Computed values

| Compound | Symmetry | Theory | Result |
|---|---|---|---|
| Na2Au2UTe4 | C2/m | r²SCAN+rVV10 | field gradient Vzz (Na) 0.39 ×10²¹ V/m²; field gradient's asymmetry (Na) 0.07; quadrupole coupling size (Na) 0.973 MHz; highest NQR line (Na) 0.487 MHz |
| BaPtZn3 | Imma | r2SCAN | field gradient Vzz (Ba) -3.38 ×10²¹ V/m²; field gradient's asymmetry (Ba) 0.70; quadrupole coupling size (Ba) 19.3 MHz; highest NQR line (Ba) 10.4 MHz |
| Sr2CuAsN | P21/m | r2SCAN | field gradient Vzz (Cu) -7.24 ×10²¹ V/m²; field gradient's asymmetry (Cu) 0.17; quadrupole coupling size (Cu) 38.5 MHz; highest NQR line (Cu) 19.4 MHz; field gradient Vzz (As) 13.9 ×10²¹ V/m²; field gradient's asymmetry (As) 0.66 |
| NiTeS | P3m1 | r²SCAN+rVV10 | field gradient Vzz (S) 3.29 ×10²¹ V/m²; field gradient's asymmetry (S) 0.00; quadrupole coupling size (S) 5.53 MHz; highest NQR line (S) 2.76 MHz |
| MoCr2Rh5 | I4/mmm | r2SCAN | field gradient Vzz (Mo) -0.80 ×10²¹ V/m²; field gradient's asymmetry (Mo) 0.00; quadrupole coupling size (Mo) 0.425 MHz; highest NQR line (Mo) 0.127 MHz; field gradient Vzz (Cr) 0.67 ×10²¹ V/m²; field gradient's asymmetry (Cr) 0.10 |
| Ti2Cu | Cmcm | r2SCAN | field gradient Vzz (Cu) 1.01 ×10²¹ V/m²; field gradient's asymmetry (Cu) 0.83; quadrupole coupling size (Cu) 5.37 MHz; highest NQR line (Cu) 2.98 MHz |
| Na3GaNp3S8 | R-3m | r2SCAN | field gradient Vzz (Na) -0.34 ×10²¹ V/m²; field gradient's asymmetry (Na) 0.28; quadrupole coupling size (Na) 0.864 MHz; highest NQR line (Na) 0.438 MHz; field gradient Vzz (Ga) -0.62 ×10²¹ V/m²; field gradient's asymmetry (Ga) 0.00 |
| Na4OBr2 | I4/mmm | r2SCAN | field gradient Vzz (O) 0.64 ×10²¹ V/m²; field gradient's asymmetry (O) 0.00; quadrupole coupling size (O) 0.395 MHz; highest NQR line (O) 0.119 MHz; field gradient Vzz (Br) -0.28 ×10²¹ V/m²; field gradient's asymmetry (Br) 0.00 |